According to r²SCAN+rVV10 with HSE06 band edges, the Ag2O(100) [Pn-3m]/ZnO(10-10) [P6_3mc] heterojunction has a ΔEv (film relative to the substrate) of 0.707 eV and a ΔEc (film relative to the substrate) of -0.784 eV.

At the r²SCAN+rVV10 with HSE06 band edges level, Pmc21 InGaN2(100) [wurtzite (11-20)] on P-4m2 AlGaAs2(001) [zincblende (100)] shows a ΔEv (film relative to the substrate) of -0.557 eV and a ΔEc (film relative to the substrate) of -0.713 eV.

According to r²SCAN+rVV10 with HSE06 band edges, the MgMoN2(10-12) [P6_3/mmc]/BaSnO3(100) [Pm-3m] heterojunction has a ΔEv (film relative to the substrate) of 3.02 eV and a ΔEc (film relative to the substrate) of 1.71 eV.

At the r²SCAN+rVV10 with HSE06 band edges level, I-42d CdSnP2(110) on Pna21 BiInO3(100) shows a ΔEv (film relative to the substrate) of 1.42 eV and a ΔEc (film relative to the substrate) of -1.22 eV.

At the r²SCAN+rVV10 with HSE06 band edges level, the Tm2O2S(0001) [P-3m1]/SiO2(101) [P4_12_12] heterojunction (remark: 4f levels left out) shows a ΔEv (film relative to the substrate) of 3.09 eV and a ΔEc (film relative to the substrate) of -0.334 eV.

According to r²SCAN+rVV10 with HSE06 band edges, the Pb2O3(100) [P2_1/c]/YScO3(001) [Pnma] heterojunction has a ΔEv (film relative to the substrate) of 0.547 eV and a ΔEc (film relative to the substrate) of -3.77 eV.

According to r²SCAN+rVV10 with HSE06 band edges, the MoTe2(0001) [P6_3/mmc]/BaTiF6(11-20) [R-3m] heterojunction has a ΔEv (film relative to the substrate) of 5.45 eV and a ΔEc (film relative to the substrate) of 0.0170 eV.

At the r²SCAN+rVV10 with HSE06 band edges level, the SrCuAs(10-10) [P6_3/mmc]/BaO(100) [Fm-3m] heterojunction shows a ΔEv (film relative to the substrate) of 2.39 eV and a ΔEc (film relative to the substrate) of -0.316 eV.

At the r²SCAN+rVV10 with HSE06 band edges level, R-3 CrBr3(0001) on P63mc ZnO(0001)B, fit 2 shows a ΔEv (film relative to the substrate) of -1.42 eV and a ΔEc (film relative to the substrate) of -0.944 eV.

At the r²SCAN+rVV10 with HSE06 band edges level, the AlGaN2(010) [Pmc2_1] [wurtzite (10-10)]/MgS(100) [Fm-3m] heterojunction, lattice match 2 shows a ΔEv (film relative to the substrate) of -0.425 eV and a ΔEc (film relative to the substrate) of 0.129 eV.

According to r²SCAN+rVV10 with HSE06 band edges, the LiCl(100) [Fm-3m]/In4Sn3O12(001) [P-1] heterojunction has a ΔEv (film relative to the substrate) of -0.348 eV and a ΔEc (film relative to the substrate) of 4.77 eV.

At the r²SCAN+rVV10 with HSE06 band edges level, the MnPS3(001) [C2/m]/Al4C3(0001) [R-3m] heterojunction shows a ΔEv (film relative to the substrate) of -1.91 eV and a ΔEc (film relative to the substrate) of -1.07 eV.